Calculated properties

the Si-graphene system (single atom, defect-free sheet, no substrate) was studied in RPBE-D3(0) on r2SCAN+rVV10 geometries (remark: barely checked against measurements), where its atomic binding energy at the strongest binding site (free-atom reference, exothermic positive) equals 0.43 eV. Within RPBE on rescaled rev-vdW-DF2 geometries, a single Pt-for-Si substitution in the surface plane of TiSi(210) with mixed Si/Ti termination (axes b < c < a) (remark: the same calculation in rev-vdW-DF2 missed its lab check on pure metals) is found to have an energy to replace one silicon atom with platinum using the elemental solids as reservoirs of 0.42 eV and a segregation energy relative to the equivalent site 5.0 Å below the surface (negative if this site is favored) of 0.06 eV. Within HSE06 ΔSCF, an In atom (bonded to 5 O at 2.07 to 2.26 Å and 1 Cl at 2.61 Å; bonded to the added Cl; 1.8 Å into the amorphous InGaZnO4 from the interface) at an O vacancy with added 2 Cl (charge 0; 1.9 Å into the amorphous InGaZnO4 from the interface) in a stack of amorphous SiO2 on amorphous InGaZnO4 (model 2) (remark: atoms' shifts narrowly missed their lab check; one small model of the interface; includes a wider rearrangement of the stack) is found to have an In 3d binding energy shift relative to the average inside the defect-free amorphous InGaZnO4 of 0.73 eV. adsorbed O3 on clean NiO(100) (coverage 0.73 per nm², intact) was studied in r2SCAN+rVV10 (remark: the gap nearly closes, so it's sensitive to the cell and method; no Hubbard U), where its shortest O(adsorbate)-Ni(surface) bond length equals 1.94 angstrom and its largest adsorption-induced change in O-O bond length equals 0.104 angstrom. An O atom (neighbours Ga at 1.78 Å (which has 4 O), Ga at 1.78 Å (4 O)) in amorphous InGaO_x (In/Ga = 1/5) (defect-free, quenched sample 6, 1 eV broadening, energy scale calibrated to ZnO's measured peak) was studied in LAK with a full core hole on r2SCAN geometries (remark: such values missed their lab check; a learned potential made the glass), where its O K-edge onset energy (σ = 0.25 Mb) equals 531.51 eV, its centre of gravity of the oxygen K-edge X-ray absorption spectrum over 528–548 eV equals 538.24 eV, its O K-edge XAS peak position (1st of 4 peaks) equals 534.1 eV, its O K-edge NEXAFS peak energy (2nd peak out of 4) equals 536.4 eV, its O K-edge XAS peak energy E_peak (3rd of 4) equals 538.1 eV and its O K-edge NEXAFS peak position (4th of 4) equals 540.6 eV. H_i defect in amorphous Al-Sn-Zn oxide, cation ratio Al:Sn:Zn = 1:2:4 (mean over sites) was studied in HISS (remark: a learned potential made the glass; not checked against measurements; a larger cell would probably lower r2SCAN's barrier at some sites), where its minimum barrier for a single hop converting M–H to hydroxyl, q = -1 equals 1.13 eV. Within a mean-field microkinetic model on r2SCAN+rVV10//rev-vdW-DF2 (worse than guessing on published processes), thermal ALD of Ni on Ni(111) from Ni(tmeda)Cl2, then HCHO (doses: 10 Pa for 2 s then 100 Pa for 10 s, with 5 s purges, tmeda: tetramethylethylenediamine) (remark: this model missed its lab check; the model has no sink for the precursor's carbon, so any that stays limits growth; no sign that the precursor is stable; the precursor may be bound too weakly, as this method favours another spin) is found to have an ALD process window, max. temperature (50–400 °C scanned) of 400 °C. N on O's site next to Si on La's site in hexagonal La2O3 in P-3m1 (charge +1, spin 1/2, on the O site with 6 La at a mean 2.73 Å, about Cs symmetry, nucleus: N with 5 La at 2.41 to 2.75 Å, part of the defect and with the most spin) was studied in HSE06 hybrid DFT (remark: this charge is never the stable one), where its ¹⁴N isotropic hyperfine coupling constant equals 17.1 MHz, its nitrogen-14 anisotropic hyperfine parameter (A∥ − a)/2 equals 37.0 MHz, its quadrupolar coupling constant C_Q for nitrogen-14 equals 5.68 MHz, its asymmetry of the EFG tensor equals 0.01, its Voronoi spin population of the atom equals 0.885 electrons and its s-projected spin magnetization within the atom's PAW sphere equals 0.017 electrons.